We ran HSE06 hybrid DFT on AgAu₃Cu₂Ga₄ (space group Amm2) (remark: doubtful: it includes the strain energy of another functional's geometry) and found that its mixing energy relative to Ag₂CuGa₂ and Au₂CuGa₂ in the I4mm structure is -3.320 meV/atom.

When AgAuCuGa2 (space group Fmm2) is calculated with BEEF-vdW (remark: doubtful: it includes the strain energy of another functional's geometry), the mixing energy relative to Ag₂CuGa₂ and Au₂CuGa₂ in the I4mm structure is -11.66 meV/atom.